First-principles data

## bare Cu(100), surface Cu atom (bonded to 8 Cu, and to I of the adsorbate; 0.1 Å above the adsorbate-free surface's top heavy atom; one of 6 alike) beside reacted SiH2I2 (split into SiH2 (on Cu) and 2 × I (on Cu)), coverage 0.99 per nm²
r2SCAN+rVV10 results
remark: other products may be lower
Cu-Cu bond length (min): 2.46 Å
maximum bond distance r$_{max}$(Cu–Cu): 2.60 Å
Cu(surface)-I(adsorbate) bond distance: 2.77 Å